Computed values

We ran r2SCAN+rVV10 on the reaction ZnCl2(THF)* + THF(g) → ZnCl2(THF)2* at a top Zn atom (originally bonded to 3 O) on clean wurtzite ZnO(101̄0) surface (surface area of 1.34 nm² per cell) (remark: not checked against measurements; a state may be metastable) and found that its reaction energy of the ligand's uptake is -0.75 eV.
We ran HSE06-D3(BJ)//r2SCAN+rVV10 on the reaction Hf(HCOO)2* + F* + HCOOH(g) → Hf(HCOO)3* + HF(g) at a top Hf atom (originally bonded to already come out onto the surface, 6.3 Å from its site, and has 6 F) on fluorinated monoclinic HfO2(-111), with 18.3 F per nm² (in a rebuilt form of the surface, 1.31 nm² cell) (remark: not checked against measurements; the surface has many rebuilt forms, and lower ones may exist; the surface is metastable, as it has a lower form) and found that its reaction energy of the ligand's uptake is 0.01 eV.
We ran HSE06-D3(BJ)//r2SCAN+rVV10 on the reaction HfCl2* + F* + SiCl4(g) → HfCl3* + SiFCl3(g) at a top Hf atom (originally bonded to 5 F and 1 O) on amorphous HfO₂ with 6.7×10¹⁴ F atoms/cm² (surface area of 1.19 nm² per cell) (remark: not checked against measurements; a state may be metastable; one patch of a glass that a learned potential made; the surface is metastable, as it has a lower form) and found that its reaction energy of the ligand's uptake is -0.32 eV.
We ran r2SCAN+rVV10 on the reaction Al(NMe2)* + F* + HNMe2(g) → Al(NMe2)2* + HF(g) at a top Al atom (originally bonded to 2 O and 2 F) on amorphous Al₂O₃ with 7.2×10¹⁴ F atoms/cm² (surface area of 1.11 nm² per cell) (remark: not checked against measurements; a state may be metastable; one patch of a glass that a learned potential made; the surface is metastable, as it has a lower form) and found that its reaction energy of the ligand's uptake is 1.27 eV.
We ran RPBE//r2SCAN+rVV10 on the reaction Zr* + F* + HCl(g) → ZrCl* + HF(g) at a top Zr atom (originally bonded to 6 F) on amorphous ZrF₄ model (surface area of 1.39 nm² per cell) (remark: not checked against measurements; one site of one small amorphous model) and found that its reaction energy of the ligand's uptake is 0.34 eV.
When the reaction AlBr* + F* + SiBr4(g) → AlBr2* + SiFBr3(g) at the added Al atom (originally bonded to 5 F) on α-AlF3(01-12) with one added AlF3 unit (1.92 nm² cell) is calculated with rev-vdW-DF2//r2SCAN+rVV10 (remark: not checked against measurements; a state may be metastable), the reaction energy of the ligand's uptake is -0.06 eV.
When the reaction MgH* + Cl* + H2(g) → MgH2* + HCl(g) at a top Mg atom (originally bonded to 5 Cl) on (101̄4) surface of MgCl₂ (surface area of 1.56 nm² per cell) is calculated with RPBE//r2SCAN+rVV10 (remark: not checked against measurements), the reaction energy of the ligand's uptake is 1.75 eV.
We ran r2SCAN+rVV10 on the reaction HfH3* + F* + SiH4(g) → HfH4* + SiH3F(g) at a top Hf atom (originally bonded to 6 F) on (100) surface of HfF₄ (surface area of 1.52 nm² per cell) (remark: not checked against measurements) and found that its reaction energy of the ligand's uptake is 0.98 eV.
When the reaction Li* + F* + Hacac(g) → Li(acac)* + HF(g) at a top Li atom (originally bonded to 5 F) on (100) surface of LiF (surface area of 1.18 nm² per cell) is calculated with rev-vdW-DF2//r2SCAN+rVV10 (remark: not checked against measurements), the reaction energy of the ligand's uptake is 1.05 eV.
We ran ωB97M-V//r2SCAN+rVV10 on the reaction In* + F* + SiCl4(g) → InCl* + SiFCl3(g) at a top In atom (originally bonded to 3 O and 3 F) on fluorinated bixbyite In2O3(111), with 3.4 F per nm² (1.78 nm² cell) (remark: not checked against measurements) and found that its reaction energy of the ligand's uptake is -0.95 eV.
We ran rev-vdW-DF2//r2SCAN+rVV10 on the reaction Ti(HCOO)* + HCOOH(g) → Ti(HCOO)2* + H* (on O) at a top Ti atom (originally bonded to 5 O) on clean TiO₂(110) (rutile) (surface area of 1.15 nm² per cell) (remark: not checked against measurements; a state may be metastable; sensitive to the slab's thickness) and found that its reaction energy of the ligand's uptake is -0.63 eV.
When the reaction YH2* + F* + H2(g) → YH3* + HF(g) at a top Y atom (originally bonded to 8 F) on (010) surface of YF₃ (surface area of 1.66 nm² per cell) is calculated with ωB97M-V//r2SCAN+rVV10 (remark: not checked against measurements), the reaction energy of the ligand's uptake is 2.36 eV.
We ran ωB97M-V//r2SCAN+rVV10 on the reaction Co* + THF(g) → Co(THF)* at a top Co atom (originally bonded to 5 Cl) on (101̄4) surface of CoCl₂ (surface area of 1.49 nm² per cell) (remark: not checked against measurements) and found that its reaction energy of the ligand's uptake is -1.07 eV.
We ran r2SCAN+rVV10 on the reaction Hf(acac)* + F* + Hacac(g) → Hf(acac)2* + HF(g) at a top Hf atom (originally bonded to 6 F) on amorphous HfF₄ model (surface area of 1.39 nm² per cell) (remark: not checked against measurements; a state may be metastable; one site of one small amorphous model) and found that its reaction energy of the ligand's uptake is -0.29 eV.
When the reaction Ni(OH)* + Cl* + H2O(g) → Ni(OH)2* + HCl(g) at a top Ni atom (originally bonded to 5 Cl) on (101̄4) surface of NiCl₂ (surface area of 1.44 nm² per cell) is calculated with r2SCAN+rVV10 (remark: not checked against measurements), the reaction energy of the ligand's uptake is 0.39 eV.
When the reaction Sc* + F* + HCOOH(g) → Sc(HCOO)* + HF(g) at a top Sc atom (originally bonded to 5 F) on 5-coordinated surface site of ScF₃ (100) (surface area of 1.62 nm² per cell) is calculated with rev-vdW-DF2//r2SCAN+rVV10 (remark: not checked against measurements), the reaction energy of the ligand's uptake is -0.62 eV.